MgAl2TiO6 (R3) by r2SCAN+U → calculated density 3.96 g/cm^3, signed distance to the hull of all other phases (positive above) 43 meV atom⁻¹
tetragonal Al5Ba4GaMoO16 (I-4m2, #119) by GGA-PBEsol → volume 16.9 Å3/atom
Li2HgSnTe4 (I-42m) by HSE06+D3 → computed Eg^dir 1.36 eV, calculated density 5.76 g/cm^3
CaRuIr (Imma) by r²SCAN → net spin moment 0.44 μB per atom